Computed values

In-Zn-O in the amorphous phase (In:Zn at. ratio 1:5), Zn atom (bonded to 4 O; 2.37 Å from the defect) at interstitial H (charge +1; as a hydroxyl; nearest metals Zn at 2.4 Å, Zn at 2.4 Å, Zn at 2.5 Å, Zn at 2.6 Å and Zn at 2.7 Å)
functional: HSE06 on r2SCAN geometries
remark: such values missed their lab check; a learned potential made the glass; includes a lasting rearrangement of the glass
⁶⁷Zn quadrupole coupling C_Q (eQV_zz/h): -15.1 MHz

amorphous phase of In-Ga-Zn-O with 1:3:6 cation stoichiometry, Zn atom (neighbours O at 1.91, 1.96 and 2.02 Å; H at 1.67 Å; nearest metal Zn at 2.88 Å; 1.67 Å from the defect) at an O vacancy with one H 2.4 Å away (charge -1; as H on metal; the missing O was bonded to 2 In, 1 Ga and 1 Zn; the metals nearest to the vacant site are In at 1.7 Å, Ga at 1.9 Å, Zn at 2.3 Å, In at 2.6 Å and Zn at 3.4 Å)
functional: HSE06 on r2SCAN geometries
remark: such values missed their lab check; a learned potential made the glass; it may ionize in a larger cell; metals trap two of the electrons, and in HSE06 such forms are almost never as stable as charge +1
⁶⁷Zn quadrupole coupling C_Q (eQV_zz/h): -18.4 MHz
asymmetry parameter η of the electric field gradient tensor: 0.37

Ga-Zn-O in the amorphous phase (Ga:Zn at. ratio 2:1), Zn atom (bonded to 4 O; 3.55 Å from the defect) at an O vacancy with one H 2.8 Å away (charge -1; as H on metal; the missing O was bonded to 2 Ga and 1 Zn; the metals nearest to the vacant site are Ga at 1.5 Å, Ga at 1.5 Å, Zn at 2.6 Å, Ga at 3.5 Å and Zn at 3.5 Å)
functional: HSE06 on r2SCAN geometries
remark: such values missed their lab check; a learned potential made the glass; metals trap two of the electrons
⁶⁷Zn quadrupole coupling C_Q (eQV_zz/h): 7.9 MHz

Ga-Zn-O in the amorphous phase (Ga:Zn at. ratio 1:2), Zn atom (neighbours O at 1.86, 1.93, 2.15 and 2.16 Å; nearest metal Zn at 2.81 Å; 3.08 Å from the defect) at interstitial H (charge +1; as a hydroxyl; nearest metals Zn at 2.4 Å, Ga at 2.4 Å, Zn at 2.5 Å, Zn at 2.7 Å and Ga at 2.9 Å)
functional: r2SCAN
remark: such values missed their lab check; a learned potential made the glass
⁶⁷Zn quadrupole coupling C_Q (eQV_zz/h): -35.1 MHz
asymmetry parameter η of the electric field gradient tensor: 0.22

amorphous phase of In-Ga-Zn-O with 2:1:3 cation stoichiometry, Zn atom (neighbours O at 1.91, 1.92, 2.11 and 2.13 Å; nearest metal Ga at 2.88 Å; 3.93 Å from the defect) at an O vacancy (charge +2; the missing O was bonded to 1 In, 1 Ga and 2 Zn; nearest metals Zn at 2.2 Å, Ga at 2.3 Å, Zn at 2.4 Å, In at 2.6 Å and Zn at 3.4 Å)
functional: HSE06 on r2SCAN geometries
remark: such values missed their lab check; a learned potential made the glass
⁶⁷Zn quadrupole coupling C_Q (eQV_zz/h): 32.1 MHz
asymmetry parameter η of the electric field gradient tensor: 0.59

In-Zn-O in the amorphous phase (In:Zn at. ratio 2:1), Zn atom (bonded to 4 O; 2.51 Å from the defect) at two interstitial H from a split H2 (charge 0; as one H on metal and a hydroxyl; the metals nearest to either H are Zn at 1.8 Å, In at 2.0 Å, Zn at 2.5 Å, In at 2.6 Å and In at 2.6 Å)
functional: HSE06 on r2SCAN geometries
remark: such values missed their lab check; a learned potential made the glass
⁶⁷Zn quadrupole coupling C_Q (eQV_zz/h): 29.7 MHz

Ga-Zn-O in the amorphous phase (Ga:Zn at. ratio 1:5), Zn atom (bonded to 4 O; 2.31 Å from the defect) at an O vacancy holding two H (charge +2; as one H on metal and a hydroxyl; the missing O was bonded to 4 Zn; nearest metals Zn at 1.9 Å, Zn at 2.0 Å, Zn at 2.4 Å, Zn at 2.7 Å and Zn at 3.5 Å)
functional: LAK on r2SCAN geometries
remark: such values missed their lab check; a learned potential made the glass
⁶⁷Zn quadrupole coupling C_Q (eQV_zz/h): 15.3 MHz

In-Zn-O in the amorphous phase (In:Zn at. ratio 1:2), Zn atom (bonded to 4 O; to 5 O without the defect; 2.11 Å from the defect) at an O vacancy with one H 2.5 Å away (charge -1; as H on metal; the missing O was bonded to 1 In and 3 Zn; the metals nearest to the vacant site are In at 1.6 Å, Zn at 1.8 Å, Zn at 1.8 Å, Zn at 2.1 Å and In at 3.4 Å)
functional: LAK on r2SCAN geometries
remark: such values missed their lab check; a learned potential made the glass; it may ionize in a larger cell; metals trap two of the electrons, and in HSE06 such forms are almost never as stable as charge +1
⁶⁷Zn quadrupole coupling C_Q (eQV_zz/h): -9.7 MHz